DFT results

- HfSn15Te16 (R-3m): DFT-HSE06 calculated Eg 0.0 eV
- Ti36Si18C18Cl (Amm2), nonmagnetic calculation: DFT-r2SCAN E_f -0.8 eV atom⁻¹
- Sr8Al7 (P213), interstitial C: DFT-r2SCAN C binding energy (one added atom) -0.24 eV, volume change on inserting one C atom -1.0 Å³, total magnetic moment of the cell with one extra C atom relative to the pristine cell -1.85 Bohr magnetons
- Sr2NiUO6 (P21/c): r2SCAN+U B0 130 GPa
- InAl2N3 (Cmc21): DFT-HSE06 calculated Eg 3.5 eV
- ZnSnSbP (Cc): DFT-HSE06 calculated minimum direct band gap 0.86 eV, calculated band gap including spin-orbit coupling 0.79 eV
- ordered Mg0.75Hg0.25Te (P-43m): the study of doping limits (r2SCAN, against HSE06's band edges) n-type doping limit below the CBM -0.06 eV, EF − EV at the p-type doping limit 0.34 eV, lesser of the p-type doping limit above EV and the n-type doping limit below EC -0.06 eV
- copper(I) selenocyanate (CuSeCN) (R3m): DFT-r2SCAN E_f 0.3 eV atom⁻¹
- Hf7WO16 (P1): DFT-r2SCAN mean atomic volume 11 Å³/atom
- Pb8Sn7WTe16 (Cm), (20-1) surface: r2SCAN+rVV10 surface energy σ 0.3 J/m²
- Ba2O(SO4) (C2/m): DFT-r2SCAN density 4.54 g/cc, E_compound − E_competing phases 28 meV per atom, cohesive energy Ec 5.16 eV atom⁻¹
- HfZrCN (R3m), (10-14) facet: RPA, on RPBE's structures CO adsorption energy E_ads calculated within the random-phase approximation (RPA) -0.43 eV
- TaRhSi (Pnma): DFT-r2SCAN B0 256 GPa
- Ca2Pd2Sn (Fdd2): DFT-r2SCAN E_f -0.8 eV atom⁻¹
- Mg2Zn11 (Pm-3), (221) facet: DFT-r2SCAN surface energy σ 0.9 J/m²
- Ca2LaAgF8 (I4/mmm): DFT-r2SCAN density 4.53 g/cc, E_compound − E_competing phases 38 meV per atom, cohesive energy Ec 5.28 eV atom⁻¹